Cs2CoFeS4 in Imm2 by r²SCAN+rVV10 -> average volume per atom 27.9 Å^3/atom
LuCo5 in P6/mmm by r2SCAN -> average volume per atom 13.4 Å^3/atom